{"formula": "InAl₃P₃Sb", "sg": "R3m", "case": "Zn at the Al position (next to 4 P), substitution level 1/12", "xc": "rVV10", "remark": "doubtful: the moment doesn't fit the electron count, so bands are partly filled on this k-mesh", "total spin moment per cell [μB]": 0.554, "largest on-site spin moment [μB]": 0.061}
{"formula": "RbCuO", "sg": "I4/mmm", "case": "Cd at the Cu position, substitution level 1/12", "xc": "BEEF-vdW", "total spin moment per cell [μB]": 1, "largest on-site spin moment [μB]": 0.146}
{"formula": "tetragonal strontium titanate", "case": "In at the Sr position, substitution level 1/8", "xc": "r2SCAN+D3(BJ)", "remark": "doubtful: the cell's symmetry or starting geometry may have kept it from a lower structure", "total spin moment per cell [μB]": 0.000, "largest on-site spin moment [μB]": 0.000}
{"formula": "Hf₄S₅Se₃", "sg": "P3m1", "case": "Nb at the Hf position (site 2 of 4), substitution level 1/12", "xc": "rVV10", "remark": "doubtful: the moment doesn't fit the electron count, so bands are partly filled on this k-mesh", "total spin moment per cell [μB]": 0.625, "largest on-site spin moment [μB]": 0.352}
{"formula": "wurtzite indium phosphide", "sg": "P6₃mc", "case": "Na at the In position, substitution level 1/18", "xc": "DFT (LDA)", "remark": "doubtful: the moment doesn't fit the electron count, so bands are partly filled on this k-mesh", "total spin moment per cell [μB]": 0.751, "largest on-site spin moment [μB]": 0.156}
{"formula": "BeCdSe₂", "sg": "Pna2₁", "case": "Sb at the Se position (site 1 of 2), substitution level 1/16", "xc": "DFT-r2SCAN", "total spin moment per cell [μB]": 1, "largest on-site spin moment [μB]": 0.218}
{"formula": "2H-copper aluminum oxide", "sg": "P6₃/mmc", "case": "Pd at the Cu position, substitution level 1/8", "xc": "DFT-r2SCAN", "total spin moment per cell [μB]": 1, "largest on-site spin moment [μB]": 0.349}
{"formula": "Hg3Zn5S7Se", "sg": "P3m1", "case": "neutral Hg vacancy (site 3 of 3), 48-atom cell", "xc": "DFT-PBEsol", "remark": "doubtful: the moment doesn't fit the electron count, so bands are partly filled on this k-mesh", "total spin moment per cell [μB]": 0.550, "largest on-site spin moment [μB]": 0.084}
{"formula": "Hf₂ZrTiS₈", "sg": "P3m1", "case": "neutral S vacancy defect (site 2 of 8), periodic cell with 36 atoms", "xc": "r2SCAN+D3(BJ)", "remark": "doubtful: the moment doesn't fit the electron count, so bands are partly filled on this k-mesh", "total spin moment per cell [μB]": 1.462, "largest on-site spin moment [μB]": 0.195}
{"formula": "MnGa₂S₂Se₂", "sg": "C2", "case": "Zn at the Ga position (site 1 of 2), substitution level 1/10", "xc": "DFT-r2SCAN", "total spin moment per cell [μB]": 24, "largest on-site spin moment [μB]": 4.351}
{"formula": "BaZnS₂O₈", "sg": "P3̄", "case": "neutral S vacancy defect, periodic cell with 36 atoms", "xc": "DFT-PBEsol", "total spin moment per cell [μB]": 6, "largest on-site spin moment [μB]": 1.372}
{"formula": "Rb₂FeSe₂O₆", "sg": "R3̄m", "case": "neutral Fe on the Se site, periodic cell with 44 atoms", "xc": "r2SCAN+rVV10", "total spin moment per cell [μB]": 22, "largest on-site spin moment [μB]": 3.745}
{"formula": "In₂GaAl₄P₇", "sg": "Cm", "case": "neutral In vacancy defect (site 1 of 2), periodic cell with 28 atoms", "xc": "DFT (LDA)", "remark": "doubtful", "total spin moment per cell [μB]": 0.959}
{"formula": "thortveitite-type Sc2Ge2O7", "sg": "C2/m", "case": "Sn substituting for Sc, 1 in 6", "xc": "SOGGA11", "total spin moment per cell [μB]": 0.990, "largest on-site spin moment [μB]": 0.364}
{"formula": "AuCoF₆", "case": "neutral F vacancy defect (site 2 of 3) in a sheet, periodic cell with 32 atoms", "xc": "r2SCAN+rVV10", "total spin moment per cell [μB]": 15, "largest on-site spin moment [μB]": 2.998}
{"formula": "MgZn6Se5Te2", "sg": "R3m", "case": "Au substituting for Zn (site 2 of 6), 1 in 18", "xc": "DFT-r2SCAN", "remark": "doubtful: the moment doesn't fit the electron count, so bands are partly filled on this k-mesh", "total spin moment per cell [μB]": 0.556, "largest on-site spin moment [μB]": 0.078}
{"formula": "Hf₂Zr₂VS₁₀", "sg": "C2/m", "case": "neutral Hf on the Zr site, periodic cell with 30 atoms", "xc": "HSE06+D3(BJ)", "total spin moment per cell [μB]": 2, "largest on-site spin moment [μB]": 1.097}
{"formula": "Ba2BiTaO6", "sg": "R-3", "case": "Gd substituting for Ba, 1 in 8", "xc": "PBEsol+U+SOC", "remark": "doubtful", "total spin moment per cell [μB]": 7.772, "largest on-site spin moment [μB]": 6.845, "largest single-atom μ_orb (magnitude) [μB]": 0.024}
{"formula": "Sn₆SiO₈", "sg": "I4̄m2", "case": "Na at the Sn position, substitution level 1/12", "xc": "TASK", "remark": "doubtful: the moment doesn't fit the electron count, so bands are partly filled on this k-mesh", "total spin moment per cell [μB]": 0.778, "largest on-site spin moment [μB]": 0.061}
{"formula": "magnesium aluminate", "sg": "Cmcm", "case": "Ni at the Mg position, substitution level 1/6", "xc": "DFT (LDA)", "total spin moment per cell [μB]": 2, "largest on-site spin moment [μB]": 1.518}
{"formula": "Zr₂VTe₆", "case": "neutral Te vacancy defect (next to 2 V and 1 Zr) in a sheet, periodic cell with 27 atoms", "xc": "DFT-PBEsol", "remark": "doubtful", "total spin moment per cell [μB]": 5.058}
{"formula": "chalcopyrite copper aluminum diselenide", "sg": "I4̄2d", "case": "Ni at the Cu position, Ni doping level: 25%", "xc": "PBEsol+SOC", "total spin moment per cell [μB]": 0.996, "largest on-site spin moment [μB]": 0.740, "largest single-atom μ_orb (magnitude) [μB]": 0.180}
{"formula": "Cs₄CdNi₃F₁₂", "sg": "R3̄m", "case": "neutral Cs vacancy defect (site 2 of 2), periodic cell with 40 atoms", "xc": "DFT-PBEsol", "total spin moment per cell [μB]": 13, "largest on-site spin moment [μB]": 1.827}
{"formula": "cinnabar (mercury sulfide)", "sg": "P3₂21", "case": "Mo at the Hg position, substitution level 1/12", "xc": "rVV10", "remark": "doubtful: the moment doesn't fit the electron count, so bands are partly filled on this k-mesh", "total spin moment per cell [μB]": 2.222, "largest on-site spin moment [μB]": 1.592}
{"formula": "tetragonal lanthanum vanadate", "case": "Ga at the vanadium position, substitution level 1/6", "xc": "DFT-r2SCAN", "total spin moment per cell [μB]": 2, "largest on-site spin moment [μB]": 0.382}
{"formula": "RbLiCrO₄", "sg": "P31c", "case": "neutral Li vacancy defect, periodic cell with 42 atoms", "xc": "r2SCAN+rVV10", "total spin moment per cell [μB]": 1, "largest on-site spin moment [μB]": 0.071}
{"formula": "Ga8Te3Se4S", "sg": "P1", "case": "P substituting for Se (site 3 of 4), 1 in 8", "xc": "rVV10", "remark": "doubtful: the moment doesn't fit the electron count, so bands are partly filled on this k-mesh", "total spin moment per cell [μB]": 0.545, "largest on-site spin moment [μB]": 0.046}
{"formula": "tellurantimony (antimony telluride)", "case": "Ni at the Sb position, substitution level 1/14", "xc": "DFT-HSE06", "remark": "doubtful: the k-mesh, or the interpolation on it, may be too coarse", "total spin moment per cell [μB]": 3}
{"formula": "NaMgCuF₆", "sg": "P312", "case": "neutral H interstitial defect, periodic cell with 27 atoms", "xc": "r2SCAN+rVV10", "total spin moment per cell [μB]": 5, "largest on-site spin moment [μB]": 1.228}
{"formula": "Cd₄ZnS₄Te", "sg": "R3m", "case": "Au at the Cd position (site 4 of 4), substitution level 1/16", "xc": "DFT-r2SCAN", "remark": "doubtful", "total spin moment per cell [μB]": 0.261, "largest on-site spin moment [μB]": 0.029}
{"formula": "YScAs₂O₈", "sg": "I4̄m2", "case": "neutral As vacancy defect (site 1 of 2), periodic cell with 36 atoms", "xc": "DFT-PBEsol", "total spin moment per cell [μB]": 5, "largest on-site spin moment [μB]": 1.049}
{"formula": "Mg2SiO4", "sg": "Cmc21", "case": "Re substituting for Si, 1 in 6", "xc": "DFT (LDA)", "remark": "doubtful: the moment doesn't fit the electron count, so bands are partly filled on this k-mesh", "total spin moment per cell [μB]": 2.481, "largest on-site spin moment [μB]": 1.879}